Computed values

Formula & Symmetry & Theory & Remark & Result \\
\hline
CaAlSiN3 & P21 & r²SCAN & - & high-frequency dielectric constant 4.40; ionic part of the relative permittivity 6.24; optical index n 2.10; birefringence δ 0.045; normal-incidence reflectance below the band gap 0.125; electronic polarizability volume 8.89 Å³ per formula unit \\
SbB3O6 & C2 & r²SCAN & - & high-frequency dielectric constant 3.25; ionic part of the relative permittivity 6.33; optical index n 1.80; birefringence δ 0.196; normal-incidence reflectance below the band gap 0.082; electronic polarizability volume 11.3 Å³ per formula unit \\
FeV2O6 & C2/c & HSE06 & - & high-frequency dielectric constant 4.30; optical index n 2.07; birefringence δ 0.051; normal-incidence reflectance below the band gap 0.122; electronic polarizability volume 15.4 Å³ per formula unit \\
WP$_2$O$_7$ & Pa-3, cubic & HSE06 & - & high-frequency dielectric constant 2.98; optical index n 1.73; birefringence δ 0.000; normal-incidence reflectance below the band gap 0.071; electronic polarizability volume 13.5 Å³ per formula unit \\
BaYZn$_3$CoO$_7$ & Cmc2$_1$, orthorhombic & r²SCAN+U and HSE06 & has imaginary modes & high-frequency dielectric constant 3.88; optical index n 1.97; birefringence δ 0.024; normal-incidence reflectance below the band gap 0.107; electronic polarizability volume 20.9 Å³ per formula unit; max. polar LO freq. 678 cm^-1 \\
TiNbO$_4$ & P2$_1$/c, monoclinic & PBEsol+U & has imaginary modes & high-frequency dielectric constant 6.27; optical index n 2.50; birefringence δ 0.126; normal-incidence reflectance below the band gap 0.184; electronic polarizability volume 10.5 Å³ per formula unit; max. polar LO freq. 784 cm^-1 \\
CaAs$_2$S$_4$ & P1, triclinic & HSE06 & - & high-frequency dielectric constant 6.76; optical index n 2.60; birefringence δ 0.593; normal-incidence reflectance below the band gap 0.197; electronic polarizability volume 25.8 Å³ per formula unit \\
BaTb$_2$NiO$_5$ & Immm, orthorhombic & r²SCAN+U and HSE06 & - & high-frequency dielectric constant 4.15; ionic part of the relative permittivity 17.9; optical index n 2.04; birefringence δ 0.037; normal-incidence reflectance below the band gap 0.117; electronic polarizability volume 15.2 Å³ per formula unit \\